First-principles data

r²SCAN+rVV10 run on K₂AgAsBr₆ (R3̄) finished: mean Bader basin volume (K) = 23.3 Å³, mean Bader basin volume (Ag) = 19.0 Å³, mean Bader basin volume (As) = 15.9 Å³, mean Bader basin volume (Br) = 36.7 Å³
r²SCAN+U run on SrCuMgF₆ (C2/c) finished: mean Bader basin volume (Sr) = 17.6 Å³, mean Bader basin volume (Cu) = 8.8 Å³, mean Bader basin volume (Mg) = 4.4 Å³, mean Bader basin volume (F) = 15.6 Å³